Crystal	Space group	Case	Method	Calculated band gap [eV]	expt.
Cu3AsTe4	I-42m	-	r²SCAN+rVV10	0.00	-
ordered Sb2Te1.5Se1.5	Cm	-	HSE06	0.31	Sb2Te1.5Se1.5 (alloy): optical gap = 0.09 eV (optical properties)
Ba2LaAg2	Cmcm	-	r2SCAN	0.00	-
Mo	Pm-3n	nonmagnetic calculation	r2SCAN	0.00	Mo (Im-3m): band gap = 0 eV (a metal, no gap)
TaNbS	P4/nmm	-	r²SCAN+rVV10	0.00	-
CuHg3AlO5	P21	-	r²SCAN+rVV10	0.85	-
KCu3O4	C2/m	-	HSE06	1.93	-
Ti2Co3CuAl2	Pn-3m	-	r2SCAN	0.00	-
Cs4SnGe6Si2	Cm	-	r²SCANh	2.38	-
La3Rh2Pt	C2/c	-	r2SCAN	0.00	-
LiGaI4	P21/c	-	DD-r²SCANH with spin-orbit coupling	3.99	-
CaMnHf2Se6	I41/amd	-	r2SCAN	1.20	-
Nb6Mn6BeSi3As2	P321	-	r2SCAN	0.00	-
ZnP2S6	I-42d	-	r2SCAN	2.86	-
Bi2SbSe5	C2/m	-	r²SCAN+rVV10	0.19	-
Mn2Co3Ga	R-3m	-	r2SCAN	0.00	-